{"compound": "monoclinic Li2NpS4Y", "space_group": "P2/m", "method": "r²SCAN shifted to the HSE06 gap", "refractive index at long wavelengths": 2.40, "electronic permittivity": 5.77, "refractive index at 589 nm": 2.76, "birefringence at long wavelengths": 0.234, "birefringence at 589 nm": 0.558, "onset of direct absorption at 1 per μm [eV]": 2.02}
{"compound": "monoclinic AgBr6Rb2V", "space_group": "C2/m", "method": "r²SCAN+U+rVV10 shifted to the HSE06 gap", "refractive index at long wavelengths": 1.91, "electronic permittivity": 3.64, "refractive index at 589 nm": 2.13, "birefringence at long wavelengths": 0.095, "birefringence at 589 nm": 0.368, "onset of direct absorption at 1 per μm [eV]": 2.10}